{"formula": "RhPS", "sg": "P2_13", "xc": "PBEsol+DMFT", "largest persistent d-electron local moment in the paramagnet [μB]": 0.000, "maximum short-time (τ = 0) d-shell moment [μB]": 1.177}
{"formula": "CdPb2S3", "sg": "Immm", "xc": "LAK", "remark": "doubtful: it includes the strain energy of another functional's geometry", "enthalpy of formation [eV per atom]": -0.77}
{"formula": "AlCaSr2N3", "sg": "P4/mmm", "xc": "BEEF-vdW", "softest optical mode frequency at q = 0 (negative if unstable) [cm⁻¹]": 72.07}
{"formula": "VNi2Si2", "sg": "I4/mmm", "xc": "r²SCAN", "V/N [Å3/atom]": 12.3}
{"formula": "Hf2ZrSSe5", "sg": "P3m1", "xc": "DD-r²SCANH", "calculated minimum direct band gap [eV]": 1.775}
{"formula": "TlLaSe2", "sg": "R-3m", "xc": "HSE06", "calculated minimum direct band gap [eV]": 2.757}
{"formula": "AlNaSe2O8", "sg": "C2/m", "xc": "PBEsol", "softest optical mode frequency at q = 0 (negative if unstable) [cm⁻¹]": 76.35, "average electronic part of the relative permittivity": 2.896, "directionally averaged long-wavelength refractive index": 1.702}
{"formula": "NbLa2KO6", "sg": "C2/m", "case": "biaxial ε∥ = +1%, (001) plane", "xc": "PET-MAD-S 1.6 (machine-learned potential)", "V/N [Å3/atom]": 15.9}
{"formula": "Pd2Co3Fe", "sg": "P2/m", "case": "lattice parameters set to FeCo3Ni2 values", "xc": "PBEsol+DMFT", "largest persistent d-electron local moment in the paramagnet [μB]": 1.615, "maximum short-time (τ = 0) d-shell moment [μB]": 2.285, "quasiparticle mass renormalisation": 2.318}
{"formula": "Mo5Al", "sg": "Cmmm", "xc": "HSE06", "Debye temperature from elastic constants [K]": 464.0}
{"formula": "LiLuSSe", "sg": "R-3m", "xc": "PBEsol", "bulk modulus K [GPa]": 57}
{"formula": "LiNaTe", "sg": "F-43m", "xc": "WC", "remark": "doubtful: it includes the strain energy of another functional's geometry", "enthalpy of formation [eV per atom]": -0.92}
{"formula": "ordered Mg0.75Hg0.25S", "sg": "P-43m", "xc": "GAM", "bulk modulus K [GPa]": 52}
{"formula": "Y4N2Br3Cl3", "sg": "Cm", "xc": "r²SCAN", "calculated energy gap [eV]": 2.28}
{"formula": "BaCdO2", "sg": "R-3m", "xc": "HLE16", "average electronic part of the relative permittivity": 4.131, "directionally averaged long-wavelength refractive index": 2.033, "optical anisotropy Δn (ne − no)": -0.061}
{"formula": "ordered ZnS0.75Te0.25", "sg": "P-4m2", "xc": "Stillinger-Weber (force field)", "V/N [Å3/atom]": 22.1}